DFT results

r²SCAN predicts that AuMgCuO₄ in #74 has a high-frequency dielectric constant of 5.66, an ε_ionic of 2.50, an index of refraction of 2.38, a birefringence magnitude of 0.684, a sub-gap reflectivity R of 0.167 and an electronic part of the polarisability (αel) of 13.6 Å³ per formula unit.
r2SCAN+SOC predicts that holes in Cu2InGaTe4 in I-42m (remark: The undoped crystal's own electrons and holes change the coefficient by 10 μV/K or more up to 10¹⁸ per cm³ at 300 K, up to 10¹⁹ at 600 K and up to 10²⁰ at 900 K, and the second set's often at heavier doping and lower temperature too. Those values, of which some even have their sign reversed, hang on the gap, and on giving electrons and holes the same relaxation time. r2SCAN usually makes a gap too narrow. HSE06 gives these bands a gap of 0.62 eV) has a thermoelectric power at 900 K and a carrier density of 1e+18 cm⁻³ of -83 μV/K, a thermoelectric power at 900 K and a carrier density of 1e+19 cm⁻³ of -26 μV/K, a thermoelectric power at 900 K and a carrier density of 1e+20 cm⁻³ of 185 μV/K and a thermoelectric power at 900 K and a carrier density of 1e+21 cm⁻³ of 99 μV/K.
HSE06+SOC gives electrons in C3H10CaCl2N2O4 in P-1 (remark: The electrons are so heavy that they may hop rather than move in bands, which the calculation assumes) a thermoelectric power at 900 K and a carrier density of 1e+18 cm⁻³ of -797 μV/K, a thermoelectric power at 900 K and a carrier density of 1e+19 cm⁻³ of -599 μV/K, a thermoelectric power at 900 K and a carrier density of 1e+20 cm⁻³ of -400 μV/K and a thermoelectric power at 900 K and a carrier density of 1e+21 cm⁻³ of -202 μV/K.
r2SCAN+rVV10 predicts that C₂H₈Li₂N₈O₈ in #15 has a mean on-site interatomic force constant (IFC) for Li of 51 N/m, a mean on-site interatomic force constant (IFC) for C of 760 N/m, a mean on-site interatomic force constant (IFC) for O of 467 N/m, a mean on-site interatomic force constant (IFC) for N of 655 N/m and a mean on-site interatomic force constant (IFC) for H of 270 N/m.
r2SCAN+U and HSE06 gives NbCrO₄ in #12 a frequency of the strongest IR mode of 492 cm⁻¹, an IIR of the strongest band of 2426 km/mol, a total IR intensity of 7683 km/mol and a highest polar LO phonon frequency of 1001 cm⁻¹.
HSE predicts that 2H-LaBr₂ has a high-frequency dielectric constant of 5.94, an index of refraction of 2.44, a birefringence magnitude of 0.773, a sub-gap reflectivity R of 0.175 and an electronic part of the polarisability (αel) of 14.9 Å³ per formula unit.
r2SCAN+SOC gives conduction electrons in SnCdAg₂Te₂Se₂ in #42 (remark: The undoped crystal's own electrons and holes change the coefficient by 10 μV/K or more up to 10¹⁸ per cm³ at 300 K, up to 10¹⁹ at 600 K and up to 10¹⁹ at 900 K, and the second set's often at heavier doping and lower temperature too. Those values hang on the gap, and on giving electrons and holes the same relaxation time. r2SCAN usually makes a gap too narrow. HSE06 gives these bands a gap of 0.35 eV) a maximum power factor divided by relaxation time at 600 K with a Seebeck coefficient magnitude of at least 100 μV/K of 6.1 ×10¹⁰ W/(m K² s) and a maximum power factor divided by relaxation time at 900 K with a Seebeck coefficient magnitude of at least 100 μV/K of 16 ×10¹⁰ W/(m K² s).
r2SCAN and r2SCAN+rVV10 predicts that CsBr₃ in #62 has a static εr of 6.3.
r²SCAN predicts that Cd₃Y in #63 has a TCR at 300 K of 0.34 % per K, an electrical resistivity at 77 K of 4.0 μΩ cm, a 8 nm wire resistivity at 300 K along the best of three axes of 26 μΩ cm, a current-weighted average electron MFP ⟨ℓ⟩ at 300 K of 9.0 nm, a Drude lifetime τD at T = 300 K of 12 fs and a κe (Wiedemann–Franz, 300 K) of 38 W/m-K.
When Mo (Im-3m) is measured, the resistivity is 5 μΩ cm (bcc, 298 K). r²SCAN gives Mo in Im-3m a bulk resistivity at room temperature of 5.5 μΩ cm.
r²SCAN predicts that monoclinic Cr₃Se₄ has a one-dimensional rms displacement of Cr atoms at 0 K of 0.044 Å and a one-dimensional rms displacement of Se atoms at 0 K of 0.041 Å.
r2SCAN+SOC predicts that p-type carriers in NH₄CsF₂ in #62 (remark: The holes are so heavy that they may hop rather than move in bands, which the calculation assumes) has a thermoelectric power at 600 K and a carrier density of 1e+18 cm⁻³ of 834 μV/K, a thermoelectric power at 600 K and a carrier density of 1e+19 cm⁻³ of 636 μV/K, a thermoelectric power at 600 K and a carrier density of 1e+20 cm⁻³ of 438 μV/K and a thermoelectric power at 600 K and a carrier density of 1e+21 cm⁻³ of 244 μV/K.
r2SCAN+rVV10 and r2SCAN gives SeS₂ in #1 (remark: signs depend on the cell's orientation) a piezoelectric strain constant d11 of -1.4 pC/N, a piezoelectric strain constant d12 of 5.0 pC/N, a piezoelectric strain constant d13 of -0.6 pC/N, a piezoelectric strain constant d14 of -3.3 pC/N, a piezoelectric strain constant d15 of -0.4 pC/N and a piezoelectric strain constant d16 of 4.4 pC/N.
r2SCAN+SOC gives p-type carriers in Na₄P₂S₆ in #12 a thermoelectric power at 300 K and a carrier density of 1e+18 cm⁻³ of 624 μV/K, a thermoelectric power at 300 K and a carrier density of 1e+19 cm⁻³ of 426 μV/K, a thermoelectric power at 300 K and a carrier density of 1e+20 cm⁻³ of 234 μV/K and a thermoelectric power at 300 K and a carrier density of 1e+21 cm⁻³ of 75 μV/K.
r²SCAN gives Pt₄Ti₃Sb₄ in #121 (calculated at 300 K) a κL,a of 13 W/m-K, a lattice thermal conductivity along [010] of 13 W/m-K and a c-axis lattice thermal conductivity of 12 W/m-K.
r²SCAN gives CrGaSe₃ in #62 (calculated at 300 K) a median speed of heat-carrying phonons along the lowest-κ direction of 1.5 km s⁻¹ and a median heat-carrier lifetime in the least thermally conductive direction of 96 ps.